compound & symmetry & system & method & E_vac − EF [eV] \\
\hline
Ta-Zn compound TaZn8 & I4/mmm & (100) surface plane, 8.2-Å-thick slab & PBEsol & 4.23 \\
Rh-Pd-Zn-Al compound RhPdZnAl & P4mm & (110) surface plane, 4.3-Å-thick slab & PBEsol & 4.77 \\
Ti-Pd compound TiPd & - & thin film exposing the (100) face, thickness of about 11 Å, with substitution of the outermost Pd by Pt & optB88-vdW & 4.30 \\
Zr-Ga compound Zr5Ga3 & - & thin film exposing the (101) face, thickness of about 7 Å, with substitution of the outermost Ga by Si & HSE06 & 3.56 \\